Task: estimate the r2SCAN result for HfZr₂O (C222₁).
Answer: E_form -1.5 eV per atom

Q: What does PBE give for LiMgPdSb (F-43m)?
A: The E_form is -0.5 eV per atom.

Task: estimate the r2SCAN result for NbB2 (R-3m).
Answer: mass density 6.42 g/cm³, formation energy with respect to competing phases 71 meV/atom, cohesive energy (E_coh) 6.95 eV per atom and density of states at the Fermi energy 0.11 per eV per atom
In experiments on NbB2 (hexagonal, P6/mmm), the density is 6.97 g/cm³ and the cohesive energy is 7.05 eV per atom (atomization energy from thermochemical data at 298 K).

Task: estimate the PBEsol result for Ba₅Bi₂O₉Br₂ (R32).
Answer: E_form -2.1 eV per atom

Task: estimate the r²SCANh result for SrMg₂P₂ (P-3m1).
Answer: calculated minimum direct band gap 3.11 eV, mass density 2.84 g/cm³ and formation energy with respect to competing phases -127 meV/atom

Task: estimate the HSE06 result for LiLuO₂ (P2₁/m).
Answer: mean atomic volume 11 Å³ per atom

Task: estimate the r²SCAN+rVV10 result for CuScSiSe₄ (I-4).
Answer: E_form -0.8 eV per atom

Task: estimate the an independent-particle absorption spectrum (r²SCAN+rVV10, shifted to HSE06's gap) result for Cs2CdI4 (C2221) (gap: HSE06, wavelength: 589, thickness: 500).
Answer: calculated optical absorption edge minus bandgap 0.03 eV, spread of the absorption onset energy E_onset between polarisations 0.17 eV, abs. coeff. (589 nm) 0.00 per μm, photovoltaic efficiency limit for an absorber thickness of 500 nm 0.0 %, refractive index n (λ = 589 nm) 1.91 and birefringence at 589 nm 0.015

Q: What does r2SCAN give for CaLa₂MgAl₂ (C2/m)?
A: The mean atomic volume is 28 Å³ per atom.

Q: What does r2SCAN give for the (101) surface of ZrPdP (Pnma)?
A: The specific surface energy is 1.6 J/m^2.

Task: estimate the r2SCAN result for LiFeP (P4/nmm).
Answer: mean atomic volume 14 Å³ per atom

Q: What does r²SCAN+rVV10 give for RbCdHfF₇ (Cmcm)?
A: The magnetization M is 0.0 μB/atom.